We ran r2SCAN+D4 on AuCl2I (#160) and found that its atomic volume is 31.5 Å³ per atom.
We ran r2SCAN, of the electrons alone, at long wavelengths on MgSiF6 (R-3) and found that its double refraction is 0.002 and its n is 1.387.